Calculated properties

compound & system & method & remark & harmonic wavenumber [cm-1] \\
\hline
hydroxylated (101) face of α-cristobalite SiO$_{2}$ with 4.9 OH nm⁻² present as single silanols & band of the torsion of OH bonded to Si (one mode per cell) at the reacting site before the step O-HfCl3* + tBuOH → O-HfCl2(OtBu)* + HCl (earlier: HfCl4 binds at O-H and loses Cl as HCl), cell area 1.6 nm² & rev-vdW-DF2 & such values missed their lab check in r2SCAN+rVV10 & 501 \\